Computed values

## orthorhombic TaNi$_3$, -1.5% biaxial strain in the (001) plane, other dimensions held
WC results
average DOS within approximately ±0.2 eV of the Fermi level: 0.597 states/eV per atom